Simulation summary

When La- and V-codoped o-HfO₂ (Pca2₁), La at 6.25% and V at 6.25% of the cation sublattice (fully relaxed Hf₂₈La₂V₂O₆₄ supercell, one special quasi-random structure) is calculated with r2SCAN+rVV10, the La effective coordination number is 6.8, the average bond length lav of La is 2.374 angstrom, the Hf effective coordination number is 6.5, the average bond length lav of Hf is 2.125 angstrom, the V effective coordination number is 4.4 and the average bond length lav of V is 1.819 angstrom.
We ran r2SCAN+rVV10 on the band of the bend of OH bonded to two Hf (the 3rd highest in wavenumber of 6 such; 3 modes per cell) on amorphous HfO₂ surface with 6.7 OH groups per nm² (cell area 1.2 nm²) (remark: such values missed their lab check in r2SCAN+rVV10; one small patch, and a learned potential made the glass) and found that its harmonic vibrational frequency of the band's lowest mode is 783 1/cm, its harmonic frequency ω of the band's highest-frequency mode is 825 1/cm, its harmonic wavenumber for polarization perpendicular to the surface is 796 1/cm and its ω_harm (E ∥ surface) is 801 1/cm.
We ran r2SCAN on Fd-3m diamond doped to a level of 5.5×10²¹/cm³ by replacing 3.12% of its C with B (non-SOC calculation, ordered array of neutral impurities, host at its undoped r2SCAN lattice constants) (remark: not checked against measurements) and found that its E_VBM − EF of the pure host at equal hole concentration with a homogeneous compensating background charge is 0.824 eV.
When the bimolecular gas-phase exchange RuHCl₃ + AlH₃ → RuH₂Cl₂ + AlH₂Cl is calculated with ωB97X-D3(BJ) (remark: a ground state's spin is unsure), the entropy change of the reaction at 298 K and 1 bar is 27.0 J/(mol K) and the ZPE correction to ΔH_rxn is 3.1 kJ mol⁻¹.
When wurtzite AlN with substitutional Mg on 12.5% of cations, charge-compensated by N vacancies on 4.17% of the N sublattice (zero stress, one Al₄₂Mg₆N₄₆ SQS supercell, coherent switching path through the planar layered-hexagonal structure) is calculated with r2SCAN, the ferroelectric polarization Ps along c, half of the total reversal 2P_s is 120.4 μC/cm².
When an ordered monolayer of the alkyne C8H6 (R-C≡CH → RCC* + ½ H2, R = phenyl) on clean Au(111) single-crystal surface is calculated with optB88-vdW on rev-vdW-DF2 geometries (remark: not checked against measurements; without the herringbone reconstruction; a small difference, which magnifies errors), the ΔE_rxn per additional molecule for a coverage change from 3.43 to 3.92 nm⁻² (exothermic if negative) is -0.4 eV and the ΔE_rxn per additional molecule for a coverage change from 3.92 to 4.58 nm⁻² (exothermic if negative) is -0.6 eV.
When a surface Ta atom (bonded to 3 N, and to 2 Cl of the adsorbate; level with the adsorbate-free surface's top heavy atom; one of 2 alike) beside reacted MoCl5 (split into Cl2Mo (on Ta) and 3 × Cl (on Ta)) on bare θ-TaN(0001), ending in Ta (coverage = 1.12/nm2) is calculated with r2SCAN on r2SCAN+rVV10 geometries (remark: the surface is metastable, as it has a lower form; other products may be lower), the ground-state Bader charge of Ta is 1.07 e and the Bader charge on core-ionised Ta, counting the hole's positive charge is 0.50 e.
We ran r2SCAN ΔSCF on r2SCAN+rVV10 geometries on a surface Ru atom (bonded to 9 Ru, and to Cl of the adsorbate; level with the adsorbate-free surface's top heavy atom; one of 2 alike) beside intact adsorbed SiMeCl3 on bare Ru(0001) (coverage 0.99 per nm²) (remark: its lab check passed, but had no case like this; at best metastable, as a reacted form is lower) and found that its Ru 3d5/2 BE (vs. EF, one-point calibration to experiment) is 279.69 eV, its ruthenium 3d5/2 core-electron binding energy shift (ΔCEBE) from the same level in the substrate is -0.31 eV, its initial-state component of the Ru 3d5/2 binding energy shift with respect to the substrate line is -0.25 eV and its final-state component of the Ru 3d5/2 CLS (referenced to the substrate line) is -0.06 eV.